Simulation summary

1. WNbSi$_4$ (100) (C2/m), film thickness 12.0 Å: GGA-PBEsol average nearest-neighbor distance 2.566 angstrom, slab thickness between the outermost nuclei 10.38 angstrom, minimum interatomic distance 2.524 angstrom
2. CoCu (P-6m2), (11-20) surface, 6.1 Å film: GGA-PBEsol average nearest-neighbor distance 2.354 angstrom, slab thickness between the outermost nuclei 4.897 angstrom, minimum interatomic distance 2.271 angstrom
3. CuNi$_3$Pt$_2$ (001) (P2/m), film thickness 12.5 Å: LDA average nearest-neighbor distance 2.494 angstrom, slab thickness between the outermost nuclei 10.34 angstrom, minimum interatomic distance 2.478 angstrom
4. Li2CaGeO4 (I-42m), (100) surface, 10.3 Å film: GGA-PBEsol average nearest-neighbor distance 1.873 angstrom, slab thickness between the outermost nuclei 9.620 angstrom, minimum interatomic distance 1.742 angstrom
5. PtSnSe$_4$ (C2/c), two-dimensional structure, layer number N = 1: PBE+D3(BJ) average nearest-neighbor distance 2.549 angstrom, thickness d from the bottommost to the topmost atom 3.039 angstrom, lattice constant a 6.487 angstrom, b-axis length 7.518 angstrom
6. In$_2$YN$_3$ (10$\bar{1}$0) (P$\bar{3}$m1), film thickness 11.8 Å: GGA-PBE average nearest-neighbor distance 2.258 angstrom, slab thickness between the outermost nuclei 10.41 angstrom, minimum interatomic distance 2.155 angstrom
7. ordered Cd$_{0.2}$Zn$_{0.8}$S$_{0.2}$Se$_{0.8}$ (100) (Imm2), film thickness 8.2 Å: GGA-PBE average nearest-neighbor distance 2.409 angstrom, slab thickness between the outermost nuclei 6.670 angstrom, minimum interatomic distance 2.288 angstrom
8. Ta$_4$N$_5$ (001) (I4/m), film thickness 6.4 Å: GGA-PBEsol average nearest-neighbor distance 2.050 angstrom, slab thickness between the outermost nuclei 4.734 angstrom, minimum interatomic distance 1.984 angstrom
9. WP2 (C2/m), (100) surface, 11.2 Å film: GGA-PBE average nearest-neighbor distance 2.422 angstrom, slab thickness between the outermost nuclei 9.526 angstrom, minimum interatomic distance 2.252 angstrom
10. MoCoSi (F-43m), (110) surface, 3.9 Å film: GGA-PBE average nearest-neighbor distance 2.263 angstrom, slab thickness between the outermost nuclei 2.026 angstrom, minimum interatomic distance 2.223 angstrom
11. ordered Cd$_{0.5}$Zn$_{0.5}$Cl$_2$ (C2/m), two-dimensional structure, layer number N = 1: PBE+D3(BJ) average nearest-neighbor distance 2.515 angstrom, thickness d from the bottommost to the topmost atom 2.889 angstrom, lattice constant a 3.688 angstrom, b-axis length 6.446 angstrom
12. Mo$_2$W (001) (Fmmm), film thickness 6.7 Å: GGA-PBE average nearest-neighbor distance 2.680 angstrom, slab thickness between the outermost nuclei 4.323 angstrom, minimum interatomic distance 2.680 angstrom
13. TiS (P63/mmc), (10-10) surface, 11.3 Å film: GGA-PBE average nearest-neighbor distance 2.421 angstrom, slab thickness between the outermost nuclei 10.47 angstrom, minimum interatomic distance 2.342 angstrom
14. CuPt-ordered In$_{0.5}$Ga$_{0.5}$Sb (11$\bar{2}$0) (R3m), film thickness 8.9 Å: LDA average nearest-neighbor distance 2.655 angstrom, slab thickness between the outermost nuclei 7.540 angstrom, minimum interatomic distance 2.604 angstrom
15. BaLu2Zr (P-6m2), (11-20) surface, 6.9 Å film: GGA-PBEsol average nearest-neighbor distance 3.199 angstrom, slab thickness between the outermost nuclei 7.274 angstrom, minimum interatomic distance 2.868 angstrom
16. CoW$_2$B$_2$ (100) (Immm), film thickness 7.9 Å: GGA-PBEsol average nearest-neighbor distance 2.055 angstrom, slab thickness between the outermost nuclei 6.315 angstrom, minimum interatomic distance 1.643 angstrom